Calculations on tetragonal Bi₂PrO₄Cl (space group P4/mmm) with r2SCAN yield a magnitude of the exchange splitting of the conduction band edge of 0.00 eV, an energy of the next band above the CBM at the same k-point, relative to the CBM of 2.76 eV, a minimum energy spacing between the highest and second-highest valence bands near the band edge of 0.27 eV, a m_h* along the lightest direction of 0.79 m_0, a maximum eigenvalue of the hole effective-mass tensor of 6.27 m_0 and a magnitude of the exchange splitting of the valence band edge of 0.00 eV.

Calculations on orthorhombic Zn₂MgS₃ (space group Cmc2₁) with a calculation of effective masses (r2SCAN on HSE06's structure, without spin-orbit coupling) yield a magnitude of the exchange splitting of the conduction band edge of 0.00 eV, an energy of the next band above the CBM at the same k-point, relative to the CBM of 0.94 eV, a minimum energy spacing between the highest and second-highest valence bands near the band edge of 0.00 eV, a m_h* along the lightest direction of 1.38 m_0, a maximum eigenvalue of the hole effective-mass tensor of 1.53 m_0 and a magnitude of the exchange splitting of the valence band edge of 0.00 eV.

With r2SCAN, we obtain for rhombohedral Sn₄CaTe₅ (space group R3̄m) a magnitude of the exchange splitting of the conduction band edge of 0.00 eV, an energy of the next band above the CBM at the same k-point, relative to the CBM of 0.15 eV, a minimum energy spacing between the highest and second-highest valence bands near the band edge of 0.52 eV, a m_h* along the lightest direction of 0.06 m_0, a maximum eigenvalue of the hole effective-mass tensor of 0.35 m_0 and a magnitude of the exchange splitting of the valence band edge of 0.00 eV.

With a calculation of effective masses (r2SCAN on HSE06's structure, without spin-orbit coupling), we obtain for monoclinic InCsP₂S₇ (space group C2) a magnitude of the exchange splitting of the conduction band edge of 0.00 eV, an energy of the next band above the CBM at the same k-point, relative to the CBM of 0.75 eV, a minimum energy spacing between the highest and second-highest valence bands near the band edge of 0.18 eV, a m_h* along the lightest direction of 1.22 m_0, a maximum eigenvalue of the hole effective-mass tensor of 12.03 m_0 and a magnitude of the exchange splitting of the valence band edge of 0.00 eV.

With a calculation of effective masses (r2SCAN on HSE06's structure, without spin-orbit coupling), we obtain for tetragonal Pt₂BaS₃ (space group P4₁2₁2) a magnitude of the exchange splitting of the conduction band edge of 0.00 eV, an energy of the next band above the CBM at the same k-point, relative to the CBM of 0.40 eV, a minimum energy spacing between the highest and second-highest valence bands near the band edge of 0.04 eV, a m_h* along the lightest direction of 1.06 m_0, a maximum eigenvalue of the hole effective-mass tensor of 1.55 m_0 and a magnitude of the exchange splitting of the valence band edge of 0.00 eV.

With r2SCAN, we obtain for HfSiTe4 (space group Cmc21) a magnitude of the exchange splitting of the conduction band edge of 0.00 eV, an energy of the next band above the CBM at the same k-point, relative to the CBM of 0.00 eV, a minimum energy spacing between the highest and second-highest valence bands near the band edge of 0.18 eV, a m_h* along the lightest direction of 0.41 m_0, a maximum eigenvalue of the hole effective-mass tensor of 0.96 m_0 and a magnitude of the exchange splitting of the valence band edge of 0.00 eV.

With a calculation of effective masses (r2SCAN on HSE06's structure, without spin-orbit coupling), we obtain for monoclinic SrAl₄O₇ (strontium dialuminate) (space group C2/c) a magnitude of the exchange splitting of the conduction band edge of 0.00 eV, an energy of the next band above the CBM at the same k-point, relative to the CBM of 2.67 eV, a minimum energy spacing between the highest and second-highest valence bands near the band edge of 0.68 eV, a m_h* along the lightest direction of 0.69 m_0, a magnitude of the exchange splitting of the valence band edge of 0.00 eV and a VB1–VB2 splitting at the VBM of 0.75 eV.

Calculations on tetragonal Ga₂Sr₃O₆ (space group I4/mmm) with a calculation of effective masses (r2SCAN on HSE06's structure, without spin-orbit coupling) yield a magnitude of the exchange splitting of the conduction band edge of 0.00 eV, an energy of the next band above the CBM at the same k-point, relative to the CBM of 1.64 eV, a minimum energy spacing between the highest and second-highest valence bands near the band edge of 0.08 eV, a m_h* along the lightest direction of 0.83 m_0, a magnitude of the exchange splitting of the valence band edge of 0.00 eV and a VB1–VB2 splitting at the VBM of 0.12 eV.

With a calculation of effective masses (r2SCAN on HSE06's structure, without spin-orbit coupling), we obtain for stannite CuZn2GaSe4 (space group I-42m) a magnitude of the exchange splitting of the conduction band edge of 0.00 eV, an energy of the next band above the CBM at the same k-point, relative to the CBM of 1.59 eV, a minimum energy spacing between the highest and second-highest valence bands near the band edge of 0.00 eV, a m_h* along the lightest direction of 0.76 m_0, a maximum eigenvalue of the hole effective-mass tensor of 0.92 m_0 and a magnitude of the exchange splitting of the valence band edge of 0.00 eV.

With a calculation of effective masses (r2SCAN on HSE06's structure, without spin-orbit coupling), we obtain for GaAlN2 (space group P3m1) a magnitude of the exchange splitting of the conduction band edge of 0.00 eV, an energy of the next band above the CBM at the same k-point, relative to the CBM of 2.84 eV, a minimum energy spacing between the highest and second-highest valence bands near the band edge of 0.00 eV, a m_h* along the lightest direction of 1.35 m_0, a maximum eigenvalue of the hole effective-mass tensor of 3.31 m_0 and a magnitude of the exchange splitting of the valence band edge of 0.00 eV.

With a calculation of effective masses (r2SCAN on HSE06's structure, without spin-orbit coupling), we obtain for orthorhombic MgK₂SiO₄ (space group Pca2₁) a magnitude of the exchange splitting of the conduction band edge of 0.00 eV, an energy of the next band above the CBM at the same k-point, relative to the CBM of 1.10 eV, a minimum energy spacing between the highest and second-highest valence bands near the band edge of 0.00 eV, a m_h* along the lightest direction of 8.38 m_0, a maximum eigenvalue of the hole effective-mass tensor of 31.59 m_0 and a magnitude of the exchange splitting of the valence band edge of 0.00 eV.

Calculations on trigonal Ge₃TeSe₂ (space group P3m1) with r2SCAN yield a magnitude of the exchange splitting of the conduction band edge of 0.00 eV, an energy of the next band above the CBM at the same k-point, relative to the CBM of 0.40 eV, a minimum energy spacing between the highest and second-highest valence bands near the band edge of 0.48 eV, a m_h* along the lightest direction of 0.21 m_0, a maximum eigenvalue of the hole effective-mass tensor of 0.22 m_0 and a magnitude of the exchange splitting of the valence band edge of 0.00 eV.

With a calculation of effective masses (r2SCAN on HSE06+D3's structure, without spin-orbit coupling), we obtain for orthorhombic ZnCu₂GeSe₂S₂ (space group Pmn2₁) a magnitude of the exchange splitting of the conduction band edge of 0.00 eV, an energy of the next band above the CBM at the same k-point, relative to the CBM of 0.47 eV, a minimum energy spacing between the highest and second-highest valence bands near the band edge of 0.14 eV, a m_h* along the lightest direction of 0.31 m_0, a maximum eigenvalue of the hole effective-mass tensor of 1.71 m_0 and a magnitude of the exchange splitting of the valence band edge of 0.00 eV.

Calculations on wurtz-stannite HgCu₂SiS₄ with a calculation of effective masses (r2SCAN on HSE06+D3's structure, without spin-orbit coupling) yield a magnitude of the exchange splitting of the conduction band edge of 0.00 eV, an energy of the next band above the CBM at the same k-point, relative to the CBM of 0.59 eV, a minimum energy spacing between the highest and second-highest valence bands near the band edge of 0.04 eV, a m_h* along the lightest direction of 0.58 m_0, a maximum eigenvalue of the hole effective-mass tensor of 2.32 m_0 and a magnitude of the exchange splitting of the valence band edge of 0.00 eV.

With a calculation of effective masses (r2SCAN on HSE06's structure, without spin-orbit coupling), we obtain for monoclinic HfIn₂S₃ (space group P2₁/m) a magnitude of the exchange splitting of the conduction band edge of 0.00 eV, an energy of the next band above the CBM at the same k-point, relative to the CBM of 0.20 eV, a minimum energy spacing between the highest and second-highest valence bands near the band edge of 1.31 eV, a m_h* along the lightest direction of 0.15 m_0, a maximum eigenvalue of the hole effective-mass tensor of 1.24 m_0 and a magnitude of the exchange splitting of the valence band edge of 0.00 eV.

Calculations on trigonal Cu₂SrGeS₄ (space group P3₁21) with a calculation of effective masses (r2SCAN on HSE06's structure, without spin-orbit coupling) yield a magnitude of the exchange splitting of the conduction band edge of 0.00 eV, an energy of the next band above the CBM at the same k-point, relative to the CBM of 0.58 eV, a minimum energy spacing between the highest and second-highest valence bands near the band edge of 0.00 eV, a m_h* along the lightest direction of 0.81 m_0, a maximum eigenvalue of the hole effective-mass tensor of 7.76 m_0 and a magnitude of the exchange splitting of the valence band edge of 0.00 eV.

Calculations on cubic ordered Cd₀.₁₂₅Zn₀.₈₇₅Se (space group F4̄3m) with a calculation of effective masses (r2SCAN on HSE06's structure, without spin-orbit coupling) yield a magnitude of the exchange splitting of the conduction band edge of 0.00 eV, an energy of the next band above the CBM at the same k-point, relative to the CBM of 1.30 eV, a minimum energy spacing between the highest and second-highest valence bands near the band edge of 0.00 eV, a m_h* along the lightest direction of 0.72 m_0, a maximum eigenvalue of the hole effective-mass tensor of 0.72 m_0 and a magnitude of the exchange splitting of the valence band edge of 0.00 eV.